Simulation summary

[HISS] orthorhombic PbZnSe2 (Pmn21, #31), cell parameters taken from HgZnSe2 (remark: doubtful: a control may not isolate what it is meant to, or may not be quite as described): calculated E_gap = 1.5 eV